Calculated properties

hydroxylated (101) face of α-cristobalite SiO2 with 4.9 OH nm⁻² present as single silanols, band of the bend of OH bonded to Hf and Si (one mode per cell) at the reacting site after the step O-HfCl3* + iPrOH → O-HfCl2(OiPr)* + HCl (earlier: HfCl4 binds at O-H and loses Cl as HCl), computational cell 1.6 nm² in area | rev-vdW-DF2 (remark: not checked against measurements; the product may have lower forms) | absolute IR intensity A per cell (E-field perpendicular to the surface): 100 km/mol